HSE06 predicts that MnTe [P63/mmc] has a calculated energy gap of 1.27 eV. Measurements on MnTe (NiAs type, P63/mmc) find a band gap of 1.3 eV.